First-principles data

Calculations on niobium-site lead (PbNb) (6-fold site) in Nb3Si2 (P4/mbm) (substituted fraction x = 1/18) with SevenNet-0 (machine-learned potential) yield a substitution energy of 3.57 eV.
Calculations on CaSb2Zn2 (Amm2) with r²SCAN yield a density of states within about 0.4 eV of the Fermi level of 0.110 states/eV per atom.
Calculations on germanium-site antimony (SbGe) (site 2 of 2) in Ge5SY8 (I-4) (substituted fraction x = 1/10) with r²SCAN (remark: doubtful: the cells may differ in a second way, such as a distortion that only some of them made, so their differences needn't come from the stated change) yield a density of states within about 0.4 eV of the Fermi level of 0.654 states/eV per atom.
With r²SCAN, we obtain for Hf substituting for Ti in TiAu2 (I4/mmm) (1 in 9) a substitution energy of -0.39 eV.
Calculations on AlCrGa2O6 (R3) with r²SCAN yield a volume of 9.4 Å³ per atom.
Calculations on a neutral Rh-on-Hf antisite in HfRhGe (P31m) (27-atom cell, from the pure elements) with r²SCAN yield a defect formation energy of 1.43 eV.
Calculations on a (100) slab of AlGa2P2Sb (Imm2) (8.0 Å thin film) with HSE06 yield a surface energy of 0.67 J/m².
With r2SCAN+SOC, we obtain for güggenite (Cu2MgO3) a density of states within about 0.4 eV of the Fermi level of 0.370 states/eV per atom.
With optB88-vdW, we obtain for a (100) slab of CsNbTe4Tl2 (I-42m) (12.3 Å thin film) an electron affinity of 4.05 eV.
Calculations on a (110) slab of NW (Pm-3m) (12.5 Å thin film) with HSE06 yield a calculated band gap of 0.00 eV.
With r²SCAN, we obtain for neutral carbon at an interstitial site (C(i)) in BaLi3Nb4O12 (Im-3) (40-atom supercell, referenced to the pure elements) a defect formation energy of 4.53 eV.
Calculations on a (010) slab of AsCoTi (Pnma) (7.3 Å thin film) with HSE06 yield a work function of 4.39 eV.
Calculations on CaCs2S2Se2Zn2 (C2/m) with r2SCAN+SOC yield a volume of 28.2 Å³ per atom.
Calculations on neutral antimony on the indium site (SbIn) (site 1 of 4) in ordered InAs0.25Sb0.75 (Pm) (32-atom supercell, referenced to the pure elements) with r²SCAN (remark: doubtful) yield a defect formation energy of 1.61 eV.
With vdW-DF-C09, we obtain for a (110) slab of AuLa2OP2 (C2/m) (4.0 Å thin film) a calculated smallest direct gap of 1.395 eV.
Calculations on PdRu5Zr6 (Immm) with PET-MAD-S 1.6 (machine-learned potential) yield a volume of 17.8 Å³ per atom.
With PET-OMAD-S+D3(BJ) (machine-learned potential), we obtain for InSb3SeSTe4 (Pm) an energy of formation of -0.20 eV per atom.
Calculations on a (110) slab of BaCuGa2Pd (P4/nmm) (6.5 Å thin film) with LDA yield a work function of 2.92 eV.
Calculations on a (11-20) slab of HgS3TeZn3 (P3m1) (6.0 Å thin film) with LDA yield an electron affinity of 4.11 eV.
With optB88-vdW, we obtain for a (110) film of HfPtNiIn (about 9 Å thick, with Ga for the outermost In) a density of states within about 0.2 eV of the Fermi level of 0.692 states/eV per atom.
With r²SCAN, we obtain for AlBr5ClTi (P1) a largest spin moment on one atom of 0.899 μB, a density of states within about 0.4 eV of the Fermi level of 0.338 states/eV per atom and a spin polarisation near the Fermi level of 99.99 %.
Calculations on a neutral selenium monovacancy (v(Se)) (site 2 of 4) in Mo3Se8V (Pmm2) (24-atom simulation cell) with r2SCAN+rVV10 yield a mean outward shift of the defect site's first shell of neighbours of 0.042 Å and a largest shift of a host atom of 0.118 Å.
Calculations on a neutral zirconium monovacancy (VZr) (next to 6 Te) in Se2Te4Zr3 (P-3m1) (36-atom simulation cell) with HSE06+D3(BJ) yield a density of states within about 0.4 eV of the Fermi level of 0.256 states/eV per atom.
With SG4, we obtain for a (110) slab of Mo2RhV3 (P4/mmm) (4.3 Å thin film) a calculated band gap of 0.00 eV.
With SG4, we obtain for a neutral aluminum interstitial (Al(i)) in AlGa7N6P2 (P3m1) (48-atom supercell, referenced to the pure elements) (remark: doubtful: it includes the strain energy of another functional's geometry) a defect formation energy of 0.70 eV.
Calculations on barium-site calcium (CaBa) in BaKSb (P63/mmc) (substituted fraction x = 1/12) with LDA (remark: doubtful: it includes the strain energy of another functional's geometry) yield a substitution energy of 0.35 eV.
Calculations on Be2Se5Zn3 (R3m) with r²SCAN yield a volume of 20.5 Å³ per atom.
With HSE06, we obtain for a (001) slab of Hf2Ni2Ti (Immm) (12.6 Å thin film) a work function of 3.21 eV.
Calculations on a (100) slab of AlGaSc (Pnma) (9.9 Å thin film) with r²SCAN yield a density of states within about 0.2 eV of the Fermi level of 0.693 states/eV per atom.
With r2SCAN+SOC, we obtain for Cu3Pt2 (P42/m) a density of states within about 0.2 eV of the Fermi level of 0.551 states/eV per atom.
With r²SCAN, we obtain for the (11-20) surface of GdTlSe2 (R-3m) (6.2 Å film) an electron affinity of 3.45 eV.
With PBEsol, we obtain for a (11-20) slab of Ba2Sb2Sr (P-3m1) (8.6 Å thin film) a calculated smallest direct gap of 0.401 eV.